Formula  System  Method  Remark  Number of free carriers each dopant contributes to the host bands
diamond (Fd-3m) with Ge on 1.56% of the C sites (2.8×10²¹ cm⁻³)  periodic array of neutral dopants, at the undoped r2SCAN lattice, no spin-orbit coupling  r²SCAN  not checked against measurements  0.00